r²SCAN+U+rVV10 gives AgCoI$_{4}$ [I$\bar{4}$] a nearest-neighbour bond length d(Co–I) of 2.58 Å and a nearest-neighbour bond length d(Ag–I) of 2.77 Å.
r²SCAN+U predicts that RbCaUI$_{6}$ [P$\bar{3}$1c] has a nearest-neighbour bond length d(Ca–I) of 3.14 Å, a nearest-neighbour bond length d(U–I) of 3.16 Å and a nearest-neighbour bond length d(Rb–I) of 3.68 Å.
r2SCAN meta-GGA predicts that Ba4Pd3Zn [Pmm2] has a nearest-neighbour bond length d(Pd–Zn) of 2.63 Å, a closest Pd–Pd contact distance of 2.92 Å, a nearest-neighbour bond length d(Ba–Pd) of 3.24 Å and a nearest-neighbour bond length d(Ba–Zn) of 3.33 Å.
r²SCAN+rVV10 gives KMgZnBr$_{5}$ [C2/c] a nearest-neighbour bond length d(Zn–Br) of 2.40 Å, a nearest-neighbour bond length d(Mg–Br) of 2.56 Å and a nearest-neighbour bond length d(K–Br) of 3.22 Å.
r2SCAN meta-GGA gives Na3Mg2H7 [I4/mmm] a nearest-neighbour bond length d(Mg–H) of 1.90 Å and a nearest-neighbour bond length d(Na–H) of 2.24 Å.
r2SCAN meta-GGA gives Zr$_{2}$Nb$_{3}$W [R$\bar{3}$m] a nearest-neighbour bond length d(Nb–W) of 2.74 Å and a nearest-neighbour bond length d(Zr–Nb) of 3.19 Å.
r2SCAN meta-GGA predicts that Ca$_{2}$YGaO [P4/mmm] has a nearest-neighbour bond length d(Ca–O) of 2.34 Å, a nearest-neighbour bond length d(Y–O) of 2.40 Å and a nearest-neighbour bond length d(Y–Ga) of 3.31 Å.
r2SCAN meta-GGA gives CaCu$_{2}$Si [P6$_{3}$/mmc] a nearest-neighbour bond length d(Cu–Si) of 2.39 Å and a nearest-neighbour bond length d(Ca–Cu) of 2.91 Å.
r²SCAN+rVV10 gives C19H11NO2 [Pc] a nearest-neighbour bond length d(C–H) of 1.08 Å, a nearest-neighbour bond length d(C–N) of 1.16 Å, a nearest-neighbour bond length d(C–O) of 1.36 Å and a closest C–C contact distance of 1.37 Å.
r2SCAN meta-GGA predicts that MnPd$_{3}$Pt$_{4}$ [I4/mmm] has a nearest-neighbour bond length d(Mn–Pt) of 2.75 Å, a closest Pd–Pd contact distance of 2.75 Å and a nearest-neighbour bond length d(Pd–Pt) of 2.75 Å.
r2SCAN meta-GGA gives MgRhGe [I4/mmm] a nearest-neighbour bond length d(Rh–Ge) of 2.54 Å and a nearest-neighbour bond length d(Mg–Rh) of 2.74 Å.
r2SCAN meta-GGA predicts that monoclinic cadmium tellurite has a nearest-neighbour bond length d(Te–O) of 1.87 Å and a nearest-neighbour bond length d(Cd–O) of 2.21 Å.
r2SCAN meta-GGA gives Y5MgAu6 [Immm] a nearest-neighbour bond length d(Y–Au) of 3.03 Å and a nearest-neighbour bond length d(Mg–Au) of 3.06 Å.
r2SCAN meta-GGA gives Sr$_{2}$Ir$_{2}$GaSi [P4mm] a nearest-neighbour bond length d(Ir–Si) of 2.39 Å, a nearest-neighbour bond length d(Ir–Ga) of 2.54 Å, a nearest-neighbour bond length d(Sr–Ga) of 3.19 Å and a nearest-neighbour bond length d(Sr–Ir) of 3.19 Å.
r2SCAN meta-GGA gives YRh2In [Fm-3m] a nearest-neighbour bond length d(Rh–In) of 2.86 Å and a nearest-neighbour bond length d(Y–Rh) of 2.86 Å.
r²SCAN+rVV10 predicts that AgAuGa2Se4 [I-4] has a nearest-neighbour bond length d(Ga–Se) of 2.42 Å, a nearest-neighbour bond length d(Au–Se) of 2.60 Å and a nearest-neighbour bond length d(Ag–Se) of 2.62 Å.